Computed values

crystal & space group & functional & remark & highest optical phonon frequency at Γ [cm-1] \\
\hline
TiCrC$_2$ & R3m, no. 160 & SevenNet-0 (machine-learned potential) & without LO-TO splitting & 822 \\